amorphous HfO2 with 6.7 OH/nm², SiH4 adsorbed, 1.19 nm² periodic slab model by transition-state theory on HSE06-D3(BJ)//r²SCAN+rVV10 (remark: not checked against measurements; one patch of a glass that a learned potential made) -> Arrhenius activation energy for molecular desorption (250 °C) 0.39 eV, decadic logarithm of the molecular desorption rate constant in s⁻¹ at 150 °C 9.5, decadic logarithm of the molecular desorption rate constant in s⁻¹ at 250 °C 10.5, decadic logarithm of the molecular desorption rate constant in s⁻¹ at 350 °C 11.1, decadic logarithm of the molecular desorption rate constant in s⁻¹ at 450 °C 11.5
amorphous SiO2 with 4.1 OH per nm², HfI4 adsorbed on a full inhibitor layer of butylphosphonic acid (bound by BuPO3H2 + OH* → PC4H10O3* + H2O; 3.4 per nm²), 1.45 nm² cell by transition-state theory on optB88-vdW//r²SCAN+rVV10 (remark: not checked against measurements; one patch of a glass that a learned potential made; the slab has a lower form; with estimated vibrations) -> Arrhenius activation energy for molecular desorption (250 °C) 1.69 eV, decadic logarithm of the molecular desorption rate constant in s⁻¹ at 150 °C -2.2, decadic logarithm of the molecular desorption rate constant in s⁻¹ at 250 °C 1.7, decadic logarithm of the molecular desorption rate constant in s⁻¹ at 350 °C 4.3
clean Ru(0001), bis(ethylcyclopentadienyl)ruthenium adsorbed on a full inhibitor layer of benzaldehyde (bound by benzaldehyde → C7H5O* + ½ H2; 2.5 per nm²), less one molecule per cell,, 1.57 nm² periodic slab model by transition-state theory on rev-vdW-DF2//r²SCAN+rVV10 (remark: not checked against measurements; with estimated vibrations) -> Arrhenius activation energy for molecular desorption (250 °C) 0.93 eV, decadic logarithm of the molecular desorption rate constant in s⁻¹ at 150 °C 7.2, decadic logarithm of the molecular desorption rate constant in s⁻¹ at 250 °C 9.3, decadic logarithm of the molecular desorption rate constant in s⁻¹ at 350 °C 10.7
a-Si3N4 slab terminated by NH2 (4.3 nm⁻²) and NH (4.3 nm⁻²), TiCl4 adsorbed on a full inhibitor layer of acetic acid (bound by AcOH + NH2* → C2H3O2* + NH3; 4.3 per nm²), less one molecule per cell,, 1.16 nm² periodic slab model by transition-state theory on HSE06-D3(BJ)//r²SCAN+rVV10 (remark: not checked against measurements; one patch of a glass that a learned potential made; the slab has a lower form; with estimated vibrations) -> Arrhenius activation energy for molecular desorption (250 °C) 1.56 eV, decadic logarithm of the molecular desorption rate constant in s⁻¹ at 150 °C -1.2, decadic logarithm of the molecular desorption rate constant in s⁻¹ at 250 °C 2.4, decadic logarithm of the molecular desorption rate constant in s⁻¹ at 350 °C 4.8
clean W(110), tetrakis(dimethylamido)hafnium adsorbed on a full inhibitor layer of 1,3-diisopropylimidazol-2-ylidene (bound by IiPr → C9H15N2* + ½ H2; 1.3 per nm²), less one molecule per cell,, 1.48 nm² periodic slab model by transition-state theory on rev-vdW-DF2//r²SCAN+rVV10 (remark: not checked against measurements; its electronic state is in doubt; with estimated vibrations) -> Arrhenius activation energy for molecular desorption (250 °C) 2.45 eV, decadic logarithm of the molecular desorption rate constant in s⁻¹ at 150 °C -5.5, decadic logarithm of the molecular desorption rate constant in s⁻¹ at 250 °C 0.1, decadic logarithm of the molecular desorption rate constant in s⁻¹ at 350 °C 3.9
bare Mo(110), TiCl4 adsorbed, 1.12 nm² cell by transition-state theory on r²SCAN+rVV10 (remark: the adsorbed molecule has a nearly broken bond) -> Arrhenius activation energy for molecular desorption (250 °C) 3.92 eV, log10 of the desorption prefactor of the molecularly adsorbed species in s⁻¹ at 250 °C 16.6, decadic logarithm of the molecular desorption rate constant in s⁻¹ at 150 °C -30.1, decadic logarithm of the molecular desorption rate constant in s⁻¹ at 250 °C -21.2, decadic logarithm of the molecular desorption rate constant in s⁻¹ at 350 °C -15.1, decadic logarithm of the molecular desorption rate constant in s⁻¹ at 450 °C -10.8
clean TiN(100) surface, phenylphosphonic acid adsorbed, 1.16 nm² periodic slab model by transition-state theory on rev-vdW-DF2//r²SCAN+rVV10 (remark: not checked against measurements) -> Arrhenius activation energy for molecular desorption (250 °C) 1.68 eV, decadic logarithm of the molecular desorption rate constant in s⁻¹ at 150 °C 0.3, decadic logarithm of the molecular desorption rate constant in s⁻¹ at 250 °C 4.2, decadic logarithm of the molecular desorption rate constant in s⁻¹ at 350 °C 6.7, decadic logarithm of the molecular desorption rate constant in s⁻¹ at 450 °C 8.6
amorphous Al2O3 with 7.2 OH per nm², bis(ethylbenzene)molybdenum adsorbed on a full inhibitor layer of acetylacetone (enol) (bound by Hacac + OH* → C5H7O2* + H2O; 3.6 per nm²), 1.11 nm² cell by transition-state theory on HSE06-D3(BJ)//r²SCAN+rVV10 (remark: not checked against measurements; crowded by its periodic images; one patch of a glass that a learned potential made; the slab has a lower form; with estimated vibrations) -> Arrhenius activation energy for molecular desorption (250 °C) 0.77 eV, decadic logarithm of the molecular desorption rate constant in s⁻¹ at 150 °C 9.3, decadic logarithm of the molecular desorption rate constant in s⁻¹ at 250 °C 11.1, decadic logarithm of the molecular desorption rate constant in s⁻¹ at 350 °C 12.2